{"compound": "two H trapped at one O vacancy in amorphous In–Ga–O with an In:Ga cation ratio of 1:5", "system": "site-averaged value", "method": "r²SCAN", "remark": "a learned potential made the glass; not checked against measurements; the RPA puts such levels lower in energy", "trap depth E_c − E_t (+2/0) [eV]": -0.27, "E_c − E(+2/0), both charge states taken after any downhill hop [eV]": -0.25}